DFT results

Calculations on one CO2 molecule in GeS$_{2}$ in non-crystalline form (at one cell's bottleneck, centred 2.67 Å from the nearest atom of the undisturbed glass, closest contact C to S 2.88 Å) with r2SCAN+rVV10 (remark: a learned potential made the glass) yield a site-to-site jump distance across the barrier of 3.7 Å, a greatest start-to-end displacement of an atom of the glass matrix in the activated hop of 0.6 Å, a ΔE‡ for that one hop from the shallower to the deeper site (coarser settings) of 0.26 eV and a diffusion barrier of that individual hop from its more stable site, with coarser settings of 0.49 eV.